Simulation summary

With MS1, we obtain for the (100) surface of RbHS (space group Cmcm) (4.9 Å film) an ionization energy of 4.74 eV.
With rVV10, we obtain for a two-dimensional crystal of CdHgAsBr (space group Pmma) (thickness of 2 layers) an ionization energy of 5.77 eV.